formula; system; theory; remark; mean Born effective charge Z*aa of Ga [e]; average Born effective charge of Ga along the b axis [e]; average Born effective charge of Ga along the c axis [e]; mean Born effective charge Z*aa of O [e]; average Born effective charge of O along the b axis [e]; average Born effective charge of O along the c axis [e]
perovskite (BaZrO3)_8 containing 1 Zr-site Ga and 1 O-site F; lowest-energy config. found, stress = 0, SG P4, pseudocubic a ≤ b ≤ c; PBEsol on r2SCAN+rVV10 geometries; not checked against measurements; 4.05; 4.05; 3.29; -2.90; -2.90; -2.79